Formula & System & Functional & Remark & 0 K thermochemical threshold energy [eV] \\
\hline
gas-phase ion-pair formation e⁻ + Si(OH)2(OMe)2 → Si(OH)(OMe)2⁺ + OH⁻ + e⁻ & - & ωB97M-V//ωB97X-D3(BJ) & not checked against measurements & 10.37 \\
reaction SnCl2I2(g) + e⁻ → SnCl2I⁻(g) + I(g) & - & ωB97M-V//ωB97X-D3(BJ) & not checked against measurements & -1.73 \\
gas-phase ion-pair formation e⁻ + C5F10O → (CF3)2CFCO⁻ (as loosely held pieces) + CF3⁺ + e⁻ & parent molecule: perfluoro(3-methyl-2-butanone) & B2GP-PLYP-D3(BJ)//ωB97X-D3(BJ) & not checked against measurements & 9.87 \\
gas-phase ion-pair formation e⁻ + As(OEt) → As⁻ + OEt⁺ (rearranged) + e⁻ & - & ωB97M-V//ωB97X-D3(BJ) & not checked against measurements & 8.16 \\
process InClBr2(g) + e⁻ → InBr2(g) + Cl⁺(g) + 2e⁻ & - & r2SCAN-D4//ωB97X-D3(BJ) & not checked against measurements & 16.60 \\
the gas-phase dissociative electron attachment e⁻ + SbF2Br → SbFBr⁻ + F & - & ωB97M-V//ωB97X-D3(BJ) & not checked against measurements; a ground state's spin is unsure & 2.99 \\
electron-induced dipolar dissociation of gaseous CrOBr into O⁻ and CrBr⁺ & - & CCSD(T)//ωB97X-D3(BJ) & not checked against measurements; some of this molecule's thresholds have a large triples correction & 11.92 \\
gas-phase ion-pair formation e⁻ + InBr3(NHMe2) → InBr2(NHMe2)⁺ + Br⁻ + e⁻ & - & B2GP-PLYP-D3(BJ)//ωB97X-D3(BJ) & not checked against measurements & 6.87 \\